Simulation summary

| compound | symmetry | method | onset of direct absorption at 1 per μm [eV] | calculated onset above band gap [eV] | onset of direct absorption at 10 per μm [eV] | direct absorption at 589 nm [per μm] | efficiency of an ideal solar cell 0.5 μm thick by direct absorption [%] |
|---|---|---|---|---|---|---|---|
| C20H14CdO10 | P-1 | r2SCAN+rVV10 shifted to the HSE06 gap | 3.57 | 0.04 | 3.57 | 0.00 | 1.0 |